crystal & symmetry & functional & result & experiment \\
\hline
Au$_3$Mo$_2$F$_{20}$ & #83 & r2SCAN+U & largest atomic moment 0.49 μB; magnetisation 0.00 T; lead of parallel spins over the best other order -32.1 meV per magnetic atom & - \\
Ba$_2$ZrReO$_6$ & #140 & DFT-r2SCAN & largest atomic moment 1.25 μB; magnetisation 0.00 T; lead of parallel spins over the best other order -396 meV per magnetic atom & - \\
LiFePdF$_6$ & #163 & DFT-r2SCAN & largest atomic moment 3.97 μB; magnetisation 0.34 T & - \\
MnCr$_2$Te$_2$Se$_2$ & #160 & DFT-r2SCAN & largest atomic moment 4.31 μB; magnetisation 0.75 T; lead of parallel spins over the best other order 7 meV per magnetic atom & - \\
NaAcTc$_2$O$_6$ & #51 & r2SCAN+rVV10 & largest atomic moment 1.35 μB; magnetisation 0.00 T; lead of parallel spins over the best other order -352 meV per magnetic atom & - \\
CsMnTaS$_4$ & #82 & DFT-r2SCAN & largest atomic moment 4.10 μB; magnetisation 0.00 T; lead of parallel spins over the best other order -2.5 meV per magnetic atom & - \\
MnPt$_2$Cu & #123 & DFT-r2SCAN & largest atomic moment 3.99 μB; magnetisation 0.00 T; size of the spin polarisation at Fermi level 0.0 %; lead of parallel spins over the best other order -186 meV per magnetic atom & - \\
Mn$_2$TaO$_3$F$_3$ & #4 & r2SCAN+U & largest atomic moment 4.16 μB; magnetisation 0.00 T; lead of parallel spins over the best other order -19.2 meV per magnetic atom & - \\
MnSiO$_4$ & #12 & r2SCAN+U & largest atomic moment 2.59 μB; magnetisation 0.00 T; lead of parallel spins over the best other order -4 meV per magnetic atom & - \\
FeO$_2$ (iron dioxide) & #136 & r2SCAN+U & largest atomic moment 3.28 μB; magnetisation 0.00 T; lead of parallel spins over the best other order -101 meV per magnetic atom & - \\
Rb$_2$Mn$_5$O$_{10}$ & #12 & DFT-r2SCAN & largest atomic moment 3.17 μB; magnetisation 0.00 T; lead of parallel spins over the best other order -16 meV per magnetic atom & - \\
CrSb3O6 & R3c & r2SCAN+U & largest atomic moment 2.41 μB; magnetisation 0.00 T; lead of parallel spins over the best other order -113 meV per magnetic atom & - \\
La2NiCrO6 & P-1 & DFT-r2SCAN & largest atomic moment 1.75 μB; magnetisation 0.40 T; lead of parallel spins over the best other order 11 meV per magnetic atom & - \\
CoMnO(PO$_4$) & #15 & r2SCAN+rVV10 & largest atomic moment 3.23 μB; magnetisation 0.00 T; lead of parallel spins over the best other order -7 meV per magnetic atom & - \\
L12 FePd$_3$ & - & DFT-r2SCAN & largest atomic moment 3.57 μB; magnetisation 0.90 T; size of the spin polarisation at Fermi level 48 %; lead of parallel spins over the best other order 87.3 meV per magnetic atom & ordered moment 2.72 μB (Cu3Au type, for Fe, ordered state), saturation moment per atom 0.975 μB (Cu3Au type (L1_2)) \\
VMn$_2$Zn & #225 & DFT-PBEsol & largest atomic moment 1.95 μB; magnetisation 0.71 T; size of the spin polarisation at Fermi level 65 % & - \\